First-principles data

CH₃ on PF₃-precovered Mo(110) (3.6 PF₃/nm²), 1.12 nm² cell by rev-vdW-DF2 -> d(C_ads–Mo_surf), shortest 2.29 Å, longest intra-adsorbate C-H bond length 1.13 Å